formula  space group  functional  DOS at the Fermi level [per eV per atom]
Ca2YPt9  R-3m  DFT (r2SCAN)  0.57
La3MgZn8  R3m, no. 160  DFT (r2SCAN)  0.42
La4GaGe2  I-42d  DFT (r2SCAN)  1.02
La6AsS5  C2/m, no. 12  r2SCAN+rVV10  0.48
Ti8VSn2  Immm  DFT (r2SCAN)  0.70
BaZnGe  P-6m2, no. 187  DFT (r2SCAN)  0.24
Cu3Zn5  Cmmm, no. 65  DFT (r2SCAN)  0.21
Ta5Fe4Ru  P4/mmm, no. 123  DFT (r2SCAN)  0.57